First-principles data

With r2SCAN+rVV10, we obtain for BaSn2Bi (Cmcm) a plasma energy of 4.38 eV, a Fermi-surface rms average of vF of 6.42 ×10⁵ m/s, a figure of merit ρ0λ of 18.4 ×10⁻¹⁶ Ω m², a minimum plasma frequency of 2.99 eV, a largest intraband plasma frequency of 5.75 eV and a resistivity–mean free path product along the best axis of 12.1 ×10⁻¹⁶ Ω m².
With DFT (r2SCAN), we obtain for Sc2Co3Pt (P6_3/mmc, hexagonal) a plasma energy of 3.14 eV, a Fermi-surface rms average of vF of 3.36 ×10⁵ m/s, a figure of merit ρ0λ of 18.4 ×10⁻¹⁶ Ω m², a minimum plasma frequency of 3.06 eV, a largest intraband plasma frequency of 3.28 eV and a resistivity–mean free path product along the best axis of 15.2 ×10⁻¹⁶ Ω m².
With DFT (r2SCAN), we obtain for Sc3Ga2Ge3 (I4cm, tetragonal) a plasma energy of 3.20 eV, a Fermi-surface rms average of vF of 4.06 ×10⁵ m/s, a figure of merit ρ0λ of 20.7 ×10⁻¹⁶ Ω m², a minimum plasma frequency of 2.81 eV, a largest intraband plasma frequency of 3.86 eV and a resistivity–mean free path product along the best axis of 14.6 ×10⁻¹⁶ Ω m².
With DFT (r2SCAN), we obtain for LaMg3Zn (P21/m) a plasma energy of 3.05 eV, a Fermi-surface rms average of vF of 3.39 ×10⁵ m/s, a figure of merit ρ0λ of 19.8 ×10⁻¹⁶ Ω m², a minimum plasma frequency of 2.46 eV, a largest intraband plasma frequency of 3.33 eV and a resistivity–mean free path product along the best axis of 16.9 ×10⁻¹⁶ Ω m².
Calculations on La2NiAuN (P4/mmm, tetragonal) with DFT (r2SCAN) yield a plasma energy of 4.48 eV, a Fermi-surface rms average of vF of 4.55 ×10⁵ m/s, a figure of merit ρ0λ of 12.3 ×10⁻¹⁶ Ω m², a minimum plasma frequency of 4.25 eV, a largest intraband plasma frequency of 4.91 eV and a resistivity–mean free path product along the best axis of 9.51 ×10⁻¹⁶ Ω m².
With DFT (r2SCAN), we obtain for Ba2RhIn2 (C2/m, monoclinic) a plasma energy of 2.69 eV, a Fermi-surface rms average of vF of 3.79 ×10⁵ m/s, a figure of merit ρ0λ of 27.7 ×10⁻¹⁶ Ω m², a minimum plasma frequency of 1.98 eV, a largest intraband plasma frequency of 3.49 eV and a resistivity–mean free path product along the best axis of 16.4 ×10⁻¹⁶ Ω m².
With DFT (r2SCAN), we obtain for Sc4FeAg3 (P4/mmm, tetragonal) a plasma energy of 4.63 eV, a Fermi-surface rms average of vF of 4.33 ×10⁵ m/s, a figure of merit ρ0λ of 11.2 ×10⁻¹⁶ Ω m², a minimum plasma frequency of 3.92 eV, a largest intraband plasma frequency of 4.95 eV and a resistivity–mean free path product along the best axis of 9.64 ×10⁻¹⁶ Ω m².
With DFT (r2SCAN), we obtain for Mg2Ru2Si (P4/mbm) a plasma energy of 2.99 eV, a Fermi-surface rms average of vF of 3.23 ×10⁵ m/s, a figure of merit ρ0λ of 19.5 ×10⁻¹⁶ Ω m², a minimum plasma frequency of 2.81 eV, a largest intraband plasma frequency of 3.32 eV and a resistivity–mean free path product along the best axis of 18.2 ×10⁻¹⁶ Ω m².
Calculations on Zr3Ga4 (Cmcm) with DFT (r2SCAN) yield a plasma energy of 3.24 eV, a Fermi-surface rms average of vF of 3.94 ×10⁵ m/s, a figure of merit ρ0λ of 19.4 ×10⁻¹⁶ Ω m², a minimum plasma frequency of 3.16 eV, a largest intraband plasma frequency of 3.38 eV and a resistivity–mean free path product along the best axis of 17.7 ×10⁻¹⁶ Ω m².
With DFT (r2SCAN), we obtain for HfMnGa5 (P4/mmm, tetragonal) a plasma energy of 3.33 eV, a Fermi-surface rms average of vF of 5.19 ×10⁵ m/s, a figure of merit ρ0λ of 25.1 ×10⁻¹⁶ Ω m², a minimum plasma frequency of 2.91 eV, a largest intraband plasma frequency of 4.04 eV and a resistivity–mean free path product along the best axis of 18.0 ×10⁻¹⁶ Ω m².
Calculations on Sc2Ru5SiB2 (P4/mbm, tetragonal) with DFT (r2SCAN) yield a plasma energy of 3.73 eV, a Fermi-surface rms average of vF of 2.92 ×10⁵ m/s, a figure of merit ρ0λ of 12.0 ×10⁻¹⁶ Ω m², a minimum plasma frequency of 2.74 eV, a largest intraband plasma frequency of 5.18 eV and a resistivity–mean free path product along the best axis of 7.15 ×10⁻¹⁶ Ω m².
Calculations on VFe2Co (P4/mmm) with DFT (r2SCAN) yield a plasma energy of 4.84 eV, a Fermi-surface rms average of vF of 3.31 ×10⁵ m/s, a figure of merit ρ0λ of 7.70 ×10⁻¹⁶ Ω m², a minimum plasma frequency of 4.30 eV, a largest intraband plasma frequency of 5.09 eV and a resistivity–mean free path product along the best axis of 7.24 ×10⁻¹⁶ Ω m².